DFT results

According to DFT (r2SCAN), Cd6S2Se3Te (P3m1, trigonal) has an average electron effective mass of 0.11 mₑ.

At the DFT (PBEsol) level, CdIn2TeSSe2 (P1, triclinic) shows an average electron effective mass of 0.11 mₑ.

At the DFT (PBEsol) level, CaBeZnTe3 (P3m1) shows an average electron effective mass of 0.15 mₑ.

At the DFT (PBEsol) level, NaScTe2 (R-3m, rhombohedral) shows an average electron effective mass of 0.56 mₑ.

At the DFT (PBEsol) level, Pb6S5Te (C2/m, monoclinic) (remark: doubtful: the gap is so narrow that the bands may be inverted) shows an average electron effective mass of 0.12 mₑ.

At the hybrid DFT (HSE06) level, RbAg2YCl6 (R-3) shows an average electron effective mass of 0.49 mₑ.

At the DFT (PBEsol) level, LiIrO2 (R-3m, rhombohedral) shows an average electron effective mass of 1.04 mₑ.

At the DFT (PBEsol) level, CsCaP (P4/nmm, tetragonal) shows an average electron effective mass of 0.52 mₑ.

At the AK13 level, PbB2SnO6 (R-3, rhombohedral) shows an average electron effective mass of 0.64 mₑ.

At the r²SCAN+rVV10 level, SnInAsSe (P3m1, trigonal) shows an average electron effective mass of 0.13 mₑ.

At the vdW-DF3-opt1 level, Cs3InCl6 (R-3, rhombohedral) shows an average electron effective mass of 0.63 mₑ.

At the DFT (PBEsol) level, BeInAlSe4 (I-4) shows an average electron effective mass of 0.17 mₑ.

At the mBJ level, SrAl2SnO6 (R3) shows an average electron effective mass of 0.47 mₑ.

According to GLLB-SC, Hf2CN4 (P-3m1, trigonal) has an average electron effective mass of 0.94 mₑ.

At the DFT (LDA) level, Cd3MgS3Se (R3m, rhombohedral) shows an average electron effective mass of 0.14 mₑ.

According to DFT (LDA), CsRbNa2S2 (P4mm) has an average electron effective mass of 0.27 mₑ.